Calculated properties

We ran r²SCAN on a (001)-oriented Ga3Ru surface (space group P42/mnm) (a half-occupied layer of Ga termination above Ga, from the bulk band edges) and found that its electron affinity (EA) is 3.88 eV.
We ran HSE on a (110)-oriented inverse spinel nickel aluminum oxide surface (space group P4122) (a half-occupied layer of Al termination above Ni2Al2O6, from the bulk band edges) and found that its electron affinity (EA) is 0.95 eV.